Simulation summary

With AM05, we obtain for the (100) surface of Ga2SbS4 (I4/m) (3.6 Å film) a density of states within about 0.2 eV of the Fermi level of 0.714 states/eV per atom.

With HSE, we obtain for Al at the Si position (next to 2 Hf, 2 Mo and 2 Pt) in HfMoPt4Si6 (Pm, No. 6) (site fraction 1/12) a substitution energy of 0.49 eV.

Calculations on the Ba2Ca3Ag2 (110) surface (C2/m, No. 12) (4.2 Å thick film) with PET-MAD-S 1.6 (machine-learned potential) yield a surface energy of 0.54 J/m².

With vdW-DF-cx, we obtain for the Mg2Cd3S3Se2 (100) surface (Imm2, No. 44) (8.3 Å thick film) an ionization energy of 5.95 eV.

Calculations on TiMnGaC (P-6m2, No. 187) with SCAN+rVV10 yield a density of states within about 0.4 eV of the Fermi level of 0.602 states/eV per atom, a spin polarisation near the Fermi level of 0.34 % and a largest spin moment on one atom of 2.336 μB.

Calculations on CoTeI (C2/m, No. 12) with rVV10 yield a formation energy of -0.27 eV per atom.

With GGA-PBEsol, we obtain for Rb3HCl2 (P-3m1, No. 164) a formation energy of -1.37 eV per atom.

With GGA-PBEsol, we obtain for Cs2HfCl4Br2 (C2/m, No. 12) a volume of 31.8 Å³ per atom.

Calculations on Ca2MgAl3 (R-3m, No. 166) with HSE03 yield a density of states within about 0.4 eV of the Fermi level of 0.479 states/eV per atom.

Calculations on a neutral missing Po atom in Rb5AuO2Po (P4/mmm, No. 123) (36-atom supercell) with HSE yield a calculated widest gap near the Fermi level of 1.361 eV and a calculated gap between filled and empty levels of 0.414 eV.

With vdW-DF-cx, we obtain for the (0001) surface of Ni3Ge2 (R-3m) (18.3 Å film) (remark: doubtful: it includes the strain energy of another functional's geometry) a surface energy of 1.70 J/m².

Calculations on Pd5Ag (C2/m) with GGA-PBEsol yield a volume of 14.9 Å³ per atom.

Calculations on a neutral missing Mo atom (site 1 of 2) in Cr3WMo2C6 (P3m1, No. 156) (relative to the pure elements, supercell of 48 atoms) with PET-OMAD-S (machine-learned potential) yield a formation energy of 5.36 eV.

With PET-OMat-S (machine-learned potential), we obtain for Fe at the Co position (site 2 of 3) in VCo7 (P-6m2, No. 187) (site fraction 1/21) a substitution energy of 0.12 eV.

With HSE03, we obtain for the RbLi2AcBi2 (11-20) surface (P-3m1, No. 164) (4.9 Å thick film) an ionization energy of 3.37 eV.

With GGA-PBEsol, we obtain for the (0001) surface of Au6CuSn12 (R-3) (7.6 Å film) a surface energy of 0.50 J/m².

Calculations on the InP (001) surface (P4_2/mnm, No. 136) (6.2 Å thick film) with r²SCAN+D3(BJ) yield a surface energy of 0.86 J/m². Experiment gives InP (F-43m) a surface energy of 0.86 J/m² (single crystal, (110) face, indentation bend fracture).

Calculations on In2GeSTe2 (P3m1, No. 156) with HSE yield a density of states within about 0.2 eV of the Fermi level of 0.385 states/eV per atom.

With HSE, we obtain for the Cd3Zn2Se2Te3 (100) surface (Imm2, No. 44) (8.7 Å thick film) an ionization energy of 5.75 eV.

With GGA-PBEsol, we obtain for As at the Sb position in Sr4SbP2 (I-42d, No. 122) (site fraction 1/4) a density of states within about 0.4 eV of the Fermi level of 0.765 states/eV per atom.

With optB88-vdW, we obtain for La4Ni3Pb4 (R3, No. 146) a density of states within about 0.4 eV of the Fermi level of 0.785 states/eV per atom.

With GGA-PBEsol, we obtain for In2Ga3P3S3 (Pmm2) a volume of 22.8 Å³ per atom.

With r²SCAN+D3(BJ), we obtain for As2SSe2 (C2/m, No. 12) a volume of 22.0 Å³ per atom.

Calculations on a neutral missing Rb atom in RbTlS (C2/m, No. 12) (relative to the pure elements, supercell of 36 atoms) with r²SCAN yield a formation energy of 2.64 eV.

Calculations on a neutral missing Zr atom in ZrCuGa (F-43m, No. 216) (relative to the pure elements, supercell of 48 atoms) with r²SCAN (remark: doubtful) yield a formation energy of 4.31 eV.

Calculations on B at the Si position in beta-Mg2SiO4 (site fraction 1/4) with MACE-MPA-0 (machine-learned potential) yield a substitution energy of 3.09 eV.

Calculations on neutral antisite Sc on the Pd sublattice (next to 3 Mg, 6 Pd, 4 Sc and 1 Sn) in MgSc2Pd4Sn (R-3m, No. 166) (32-atom supercell) with GAM yield a density of states within about 0.4 eV of the Fermi level of 0.565 states/eV per atom.

Calculations on Si4As3NO2 (P1) with B3LYP yield an onset of strong absorption (10 per μm) of 3.549 eV, a reflectance at 589 nm of 20.70 %, a refractive index at 589 nm of 2.670, an extinction coefficient at 589 nm of 0.000, a refractive index at 193 nm of 2.288 and an extinction coefficient at 193 nm of 1.846.

Calculations on the WSTe (110) surface (F-43m, No. 216) (9.0 Å thick film) with r²SCAN yield a density of states within about 0.2 eV of the Fermi level of 0.379 states/eV per atom.

With vdW-DF3-opt2, we obtain for Zn3BN3 (P4/mmm, No. 123) a calculated band gap of 0.00 eV.

Calculations on Hg at the Al position in Ga2AlAsSe3 (Cm, No. 8) (site fraction 1/6) with TM (remark: doubtful) yield a net spin moment of the cell of 0.000 μB.

Calculations on PtSSe (Pm, No. 6) with HSE06+D3 yield a volume of 19.7 Å³ per atom.